Calculated properties

orthorhombic Pca2_1 HfO2:Si with Si on 6.25% of cation sites and the dopants put into adjacent cation planes in turn, the planes normal to the polar phase's c axis, lowest unconstrained ferroelectric switching pathway identified for 32 f.u., Hf30Si2O64 supercell, zero external stress by r2SCAN+rVV10 -> volume per cation at the transition state 32.98 Å3, calculated Eg (at the transition state) 4.85 eV